First-principles data

Compound; Case; Theory; Remark; Result
elementary step cyclo[CH2CH2CH2CHCHCH]* → 1,3-CHD* + H* over Rh(111); chd: 1,3-cyclohexadiene; harmonic transition-state theory on RPBE//rev-vdW-DF2; -; "log10 of the rate constant of the forward reaction in s⁻¹ at 200 °C 7.1; log10 of the rate constant of the forward reaction in s⁻¹ at 300 °C 8.1; log10 of the rate constant of the forward reaction in s⁻¹ at 400 °C 8.9; log10 kb (s⁻¹ per site, unit coverages) at 300 °C 7.1"
formation of CH3* and SiI* from SiICH3* on (10-11)-oriented hexagonal MoSi2 with a terminating Si layer; -; harmonic transition-state theory on rev-vdW-DF2; this method missed its lab check on barriers; "log10 of the rate constant of the forward reaction in s⁻¹ at 200 °C -0.6; log10 of the rate constant of the forward reaction in s⁻¹ at 300 °C 1.7; log10 of the rate constant of the forward reaction in s⁻¹ at 400 °C 3.3; log10 kb (s⁻¹ per site, unit coverages) at 300 °C 0.3"
bond scission of adsorbed CH3CH2CH3 that gives CH3CH2CH2* and H* on nickel (111); -; harmonic transition-state theory on optB88-vdW//rev-vdW-DF2; the same calculation in rev-vdW-DF2 missed its lab check on barriers; "log10 of the rate constant of the forward reaction in s⁻¹ at 200 °C 4.4; log10 of the rate constant of the forward reaction in s⁻¹ at 300 °C 5.7; log10 of the rate constant of the forward reaction in s⁻¹ at 400 °C 6.6; log10 kb (s⁻¹ per site, unit coverages) at 300 °C 8.3; log10 of the reaction probability per gas-surface collision at 300 °C -5.7"
loss of one N atom from adsorbed CH3N to the surface, forming CH3* and N*, on Si-terminated TiSi2 (C54) (111); -; harmonic transition-state theory on r2SCAN+rVV10//rev-vdW-DF2; the same calculation in rev-vdW-DF2 missed its lab check on barriers; "log10 of the rate constant of the forward reaction in s⁻¹ at 200 °C -2.8; log10 of the rate constant of the forward reaction in s⁻¹ at 300 °C 0.1; log10 of the rate constant of the forward reaction in s⁻¹ at 400 °C 2.2"
the reaction cyclo[C(CH2CH3)(SiI3)CHCHCHCH]* → (EtCp)* + SiI3* on Ni/Si-terminated NiSi(111); -; harmonic transition-state theory on optB88-vdW//rev-vdW-DF2; "the same calculation in rev-vdW-DF2 missed its lab check on barriers; the saddle is mainly another motion than the bond's breaking; further bonds break past the saddle"; "log10 of the rate constant of the forward reaction in s⁻¹ at 200 °C 6.7; log10 of the rate constant of the forward reaction in s⁻¹ at 300 °C 8.0; log10 of the rate constant of the forward reaction in s⁻¹ at 400 °C 8.8; log10 kb (s⁻¹ per site, unit coverages) at 300 °C -8.0; log10 of the reaction probability per gas-surface collision at 300 °C 0.0"
bond scission of adsorbed MoO2Br that gives MoOBr* and O* on molybdenum (321); -; harmonic transition-state theory on r2SCAN+rVV10//rev-vdW-DF2; "the same calculation in rev-vdW-DF2 missed its lab check on barriers; no saddle was found on the path"; "log10 of the rate constant of the forward reaction in s⁻¹ at 200 °C 7.6; log10 of the rate constant of the forward reaction in s⁻¹ at 300 °C 8.7; log10 of the rate constant of the forward reaction in s⁻¹ at 400 °C 9.4; log10 kb (s⁻¹ per site, unit coverages) at 300 °C 4.2"
elementary step SiClF2* + * → SiF2* + Cl* on NbSi2(10-12) with Si termination; -; harmonic transition-state theory on RPBE//rev-vdW-DF2; -; "log10 of the rate constant of the forward reaction in s⁻¹ at 200 °C 10.3; log10 of the rate constant of the forward reaction in s⁻¹ at 300 °C 10.7; log10 of the rate constant of the forward reaction in s⁻¹ at 400 °C 10.9; log10 kb (s⁻¹ per site, unit coverages) at 300 °C 7.7"
NH3* → NH2* + H* on ethylbenzene-precovered Ru(0001) (1.3 molecules/nm²); 1.59 nm² cell, PhEt: ethylbenzene; harmonic transition-state theory on optB88-vdW//rev-vdW-DF2; the same calculation in rev-vdW-DF2 missed its lab check on clean surfaces' barriers; "log10 of the rate constant of the forward reaction in s⁻¹ at 200 °C 0.7; log10 of the rate constant of the forward reaction in s⁻¹ at 300 °C 2.8; log10 of the rate constant of the forward reaction in s⁻¹ at 400 °C 4.4; log10 kb (s⁻¹ per site, unit coverages) at 300 °C 1.3; log10 of the reactive sticking probability at 300 °C, assuming no blocking by the layer -4.9"
Ta(C2H5)F4(a) → TaF4(a) + C2H5(a) at the Al-terminated Al3Ta(110) surface; -; harmonic transition-state theory on RPBE//rev-vdW-DF2; "the saddle has no imaginary mode on a rigid slab; the saddle is mainly another motion than the bond's breaking"; "log10 of the rate constant of the forward reaction in s⁻¹ at 200 °C 9.9; log10 of the rate constant of the forward reaction in s⁻¹ at 300 °C 10.4; log10 of the rate constant of the forward reaction in s⁻¹ at 400 °C 10.8; log10 kb (s⁻¹ per site, unit coverages) at 300 °C 5.9"
reaction Al(acac)(CH3)2* → Al(acac)(CH3)* + CH3* on Al/Sc-terminated Al3Sc(111); acac: acetylacetonate; harmonic transition-state theory on rev-vdW-DF2; this method missed its lab check on barriers; "log10 of the rate constant of the forward reaction in s⁻¹ at 200 °C 4.2; log10 of the rate constant of the forward reaction in s⁻¹ at 300 °C 5.9; log10 of the rate constant of the forward reaction in s⁻¹ at 400 °C 7.1; log10 kb (s⁻¹ per site, unit coverages) at 300 °C 5.2; log10 of the reaction probability per gas-surface collision at 300 °C -1.0"
CH2CHO* + O* → CH2CO* + OH* step on the (111) surface of Ir; -; harmonic transition-state theory on rev-vdW-DF2; "this method missed its lab check on barriers; a lower path, on which other bonds change too, may exist"; "log10 of the site-normalized forward rate constant in s⁻¹ at unit coverages, 200 °C -0.4; log10 of the site-normalized forward rate constant in s⁻¹ at unit coverages, 300 °C 1.9; log10 of the site-normalized forward rate constant in s⁻¹ at unit coverages, 400 °C 3.6; log10 kb (s⁻¹ per site, unit coverages) at 300 °C 1.1"
Al(N(CH3)3)* → Al* + N(CH3)3* on Al-terminated RuAl(100); -; harmonic transition-state theory on r2SCAN+rVV10//rev-vdW-DF2; "the same calculation in rev-vdW-DF2 missed its lab check on barriers; only an estimate, as no saddle converged"; "log10 of the rate constant of the forward reaction in s⁻¹ at 200 °C 10.6; log10 of the rate constant of the forward reaction in s⁻¹ at 300 °C 11.0; log10 of the rate constant of the forward reaction in s⁻¹ at 400 °C 11.3"